According to r2SCAN+SOC, AlCMo2 in R3m has a density of states within about 0.2 eV of the Fermi energy of 0.519 states/eV per atom and an average vF of 4.442 10⁵ m/s. According to EV93, the N4Nb2TaV (11-20) surface in P-6m2 (film thickness 7.2 Å) has a density of states within about 0.2 eV of the Fermi energy of 0.333 states/eV per atom, a DOS spin polarization near EF of 28.13 % and a largest atomic spin magnetic moment of 1.206 μ_B. At the PBEsol level, the CoTa5 (010) surface in Cmmm (film thickness 6.6 Å) shows a density of states within about 0.2 eV of the Fermi energy of 1.049 states/eV per atom. At the HSE06 level, the (010) surface of TaRuSi in Pnma (7.7 Å film) shows a density of states within about 0.2 eV of the Fermi energy of 0.531 states/eV per atom. At the HSE06 level, the Mn3Pt (311) surface in Pm-3m (film thickness 5.4 Å) (remark: doubtful: the result may owe much to the strain of another method's geometry) shows a density of states within about 0.2 eV of the Fermi energy of 0.341 states/eV per atom, a DOS spin polarization near EF of -26.20 % and a largest atomic spin magnetic moment of 4.334 μ_B. At the r2SCAN level, the Hf4InRh (110) surface in P4/mmm (film thickness 9.1 Å) shows a density of states within about 0.2 eV of the Fermi energy of 0.771 states/eV per atom. According to r2SCAN+rVV10, AlRh2Ti in I4/mmm has a density of states within about 0.2 eV of the Fermi energy of 0.326 states/eV per atom and an average vF of 5.431 10⁵ m/s. According to PBEsol, Hf2ZrN2 in R3m has a density of states within about 0.2 eV of the Fermi energy of 0.687 states/eV per atom, a VRH shear modulus G of 42.57 GPa, an isotropic Young's modulus in the Voigt–Reuss–Hill (VRH) scheme of 119.3 GPa, a c11 of 353.1 GPa, a c12 of 96.65 GPa and a c13 of 135.2 GPa. At the WC level, the L10 FeNi (110) surface (film thickness 7.0 Å) shows a density of states within about 0.2 eV of the Fermi energy of 1.038 states/eV per atom, a DOS spin polarization near EF of -67.83 % and a largest atomic spin magnetic moment of 2.943 μ_B. At the PBEsol level, Y2ZnGa3 in P3m1 shows a density of states within about 0.2 eV of the Fermi energy of 0.479 states/eV per atom, a VRH shear modulus G of 56.18 GPa, an isotropic Young's modulus in the Voigt–Reuss–Hill (VRH) scheme of 137.0 GPa, a c11 of 172.9 GPa, a c12 of 39.52 GPa and a c13 of 59.18 GPa. At the PBEsol level, Ag2Pd3Sn in Cmmm shows a density of states within about 0.2 eV of the Fermi energy of 0.259 states/eV per atom, a VRH shear modulus G of 50.84 GPa, an isotropic Young's modulus in the Voigt–Reuss–Hill (VRH) scheme of 137.2 GPa, a Poisson's ratio νH in the Hill approximation of 0.350, a longitudinal acoustic velocity (polycrystalline average) of 4.420 km/s and a transverse acoustic velocity vT in polycrystalline form of 2.124 km/s. At the optB88-vdW level, the (100) surface of Ta8Pt in I4/mmm (4.8 Å film) shows a density of states within about 0.2 eV of the Fermi energy of 1.143 states/eV per atom. At the LDA level, SSbU in P4/nmm shows a density of states within about 0.2 eV of the Fermi energy of 1.969 states/eV per atom, a DOS spin polarization near EF of 81.34 % and a largest atomic spin magnetic moment of 2.038 μ_B. At the PBEsol level, the As2Cu2LaSr (11-20) surface in P-3m1 (film thickness 6.2 Å) shows a density of states within about 0.2 eV of the Fermi energy of 0.488 states/eV per atom. At the N12 level, a (10-10) surface slab of AlGa2Zr6 (slab thickness of about 13 Å, surface indexed in the ordered cell) shows a density of states within about 0.2 eV of the Fermi energy of 1.466 states/eV per atom. At the r2SCAN level, Sn2AsTe in R3m shows a density of states within about 0.2 eV of the Fermi energy of 0.497 states/eV per atom and an average vF of 5.925 10⁵ m/s.